DFT results

(0001) face of ruthenium with 25% of its hcp hollows filled by oxygen in a 2×2 superstructure, surface Ru atom (bonded to O and 9 Ru, and to O of the adsorbate; 1.1 Å below the adsorbate-free surface's top heavy atom; one of 6 alike) beside intact adsorbed RuO4, areal coverage of 0.99 per square nanometer; r²SCAN+rVV10 (remark: partly dissociated, with a bond stretched by over 18%; at best metastable, as a reacted form is lower); interatomic distance between bonded Ru and O atoms: 2.03 Å; min. Ru-Ru bond distance: 2.55 Å; maximum bond distance r_max(Ru–Ru): 2.86 Å; bond length between surface Ru and adsorbate O: 2.08 Å